HSE06 run on extra H atom at an interstitial site near the amorphous ZrO2/amorphous Al2O3 interface, depth of 0.6 Å in amorphous Al2O3 from interface 1, 1 O neighbor(s) in charge state +1, 1 Al and 1 Zr neighbor(s) in charge state -1 (remark: one site in one model; shallow levels aren't counted) finished: equilibrium charge state for EF = E_VBM of a-ZrO2 = 1 e, stable charge state with the Fermi level at the conduction band minimum of a-ZrO2 = -1 e